First-principles data

Calculations on Al2Sc2YN5 (R-3m, #166) with GGA-PBEsol yield a density of 4.724 g/cc, an avg. NN distance rNN of 2.172 Å, a lattice parameter a of 3.123 Å, a cell length c of 37.80 Å and an Al-site bond length averaged over the 6 nearest neighbours of 2.122 Å.
Calculations on MoNbN2 (P-3m1, #164) with GGA-PBEsol yield a density of 8.842 g/cc, an avg. NN distance rNN of 2.178 Å, a lattice parameter a of 2.867 Å, a cell length c of 5.721 Å and a Nb-site bond length averaged over the 6 nearest neighbours of 2.207 Å.
With GGA-PBEsol, we obtain for Mn2YGeC (Cmcm, #63) (ferromagnetic (100) planes stacked antiferromagnetically) a density of 6.848 g/cc and an avg. NN distance rNN of 2.083 Å.
Calculations on elemental tin (I-43d, #220) with r²SCAN (remark: doubtful) yield a density of 7.133 g/cc. In the lab, Sn (white tin, I41/amd) shows a density of 7.29 g/cm³ (288 K).